trigonal MgTi3S6 (space group P-3m1) / r2SCAN with spin–orbit coupling / magnetic anisotropy constant: -0.026 MJ/m³ / magnetic anisotropy energy: -0.015 meV per magnetic atom
monoclinic Ag2HgTcF8 (space group P2/m) / DFT-r2SCAN / field gradient Vzz (Hg): -42.2 ×10²¹ V/m² / field gradient's asymmetry (Hg): 0.60 / quadrupole coupling size (Hg): 395 MHz / highest NQR line (Hg): 209 MHz
monoclinic NbP4O12 (space group C2/c), at 300 K / DFT-r2SCAN / median speed (heat carriers along the best direction): 3.6 km/s / median lifetime (heat carriers along the best direction): 6.3 ps
hexagonal Ba3InB9O18 (space group P6_3/m), conduction-band electrons / r2SCAN with spin–orbit coupling / Seebeck coefficient at 600 K (doping 1e+21 per cm³): -21 μV/K